First-principles data

Q: What does r²SCAN+U give for Sr2PrCu2GaO7 in Ima2 (remark: 4f levels left out)?
A: The energy above hull is 0.0 meV/atom, the density is 5.94 g/cm³ and the net moment without 4f moments is 0.00 μB per formula unit.

Q: What does HSE06 give for the lithium protactinium hafnium sulfide Li<sub>4</sub>PaHf<sub>3</sub>S<sub>8</sub> in R-3m?
A: The sizes of the largest moments within atomic spheres (Pa) is 0.66 μB.

Q: What does r2SCAN give for the magnesium aluminum tantalum nitride Mg<sub>2</sub>AlTaN<sub>4</sub> in Pmn2<sub>1</sub>?
A: The volume is 12.3 Å³/atom.

Task: estimate the r2SCAN result for Zr<sub>2</sub>GeSi in P2<sub>1</sub>/m.
Answer: states at the Fermi level 0.24 per eV per atom

Task: estimate the r2SCAN result for the silver palladium telluride AgPd<sub>2</sub>Te<sub>2</sub> in C2/m.
Answer: interband ε2 (0.5 eV) 43, interband ε2 (0.75 eV) 45, interband ε2 (1 eV) 29, interband ε2 (1.25 eV) 22, interband ε2 (1.5 eV) 12 and interband ε2 (2 eV) 5.9

Q: What does r²SCAN+rVV10 give for K3ErBi2Te6 in C2/m?
A: The mean electron effective mass is 0.43 m_e.

Task: estimate the r²SCAN+U result for the cadmium molybdenum fluoride CdMoF<sub>6</sub> in R-3.
Answer: electron density of states mass 22 m_e, effective density of conduction states at 300 K 2.6e+21 per cm³, distance to the next conduction band of its spin 1.94 eV, distance to the conduction bottom of the other spin 1.14 eV, hole mass 8.6 m_e and hole density of states mass 13 m_e

Task: estimate the r2SCAN result for Y<sub>2</sub>CmN<sub>3</sub> in P-3m1.
Answer: mean Bader charge (Y) 1.97 e, mean Bader charge (Cm) 1.75 e and mean Bader charge (N) -1.89 e

Q: What does r2SCAN give for the Ti-W-Co compound Ti<sub>9</sub>W<sub>4</sub>Co in P6<sub>3</sub>/mmc?
A: The states at the Fermi level per eV per atom of its element (Ti 3d) is 0.97, the states at the Fermi level per eV per atom of its element (W 5d) is 0.69 and the states at the Fermi level per eV per atom of its element (Co 3d) is 0.51.

Task: estimate the r²SCAN+rVV10 result for the indium protactinium selenide InPaSe<sub>3</sub> in Cmcm.
Answer: electron mass within layers 12 m_e, electron density of states mass 20 m_e, effective density of conduction states at 300 K 2.2e+21 per cm³, distance to the next conduction band 0.00 eV, hole mass 1.4 m_e and hole mass within layers 1.3 m_e

Q: What does r²SCAN+rVV10 give for RhGe<sub>2</sub>Te<sub>2</sub>Se<sub>2</sub> in C2/m?
A: The field gradient Vzz (Te) is 24.2 ×10²¹ V/m², the field gradient's asymmetry (Te) is 0.43, the field gradient Vzz (Se) is -20.8 ×10²¹ V/m² and the field gradient's asymmetry (Se) is 0.46.

Q: What does r2SCAN give for Sr<sub>3</sub>P<sub>4</sub>O<sub>13</sub> in P-1?
A: The bulk modulus is 62 GPa.

Q: What does HSE06 give for C<sub>4</sub>H<sub>12</sub>FeN<sub>10</sub>S<sub>4</sub> in P-1?
A: The computed least direct gap is 3.90 eV and the computed band gap with spin-orbit coupling is 3.90 eV.

Task: estimate the r²SCAN+rVV10 result for RbSrHgCl5 in C2/c.
Answer: volume 32.9 Å³/atom

Task: estimate the r²SCAN+rVV10 result for KIBrF in R3m.
Answer: electrons per atom (filled shells, F 2p) 5.6 and band centre from the valence band top (filled shells, F 2p) -3.82 eV

Task: estimate the r2SCAN result for the potassium lithium protactinium sulfide KLi<sub>3</sub>Pa<sub>2</sub>S<sub>6</sub> in C2/m.
Answer: site moments (Pa) 0.88 μB